1. bare Co(0001), surface Co atom (bonded to H and 9 Co, and to C of the adsorbate; level with the adsorbate-free surface's top heavy atom) beside the adsorbed product of the step NMe2* → MeN=CH2* + H* (earlier: NMe2 is adsorbed alone), coverage 1.19 per nm²: RPBE ΔSCF on r2SCAN+rVV10 geometries (remark: its lab check passed, but had no case like this; the product may have lower forms; about the mean of a spin-split line) core-level Co 2p3/2 binding-energy shift (relative to the substrate's own line) -0.09 eV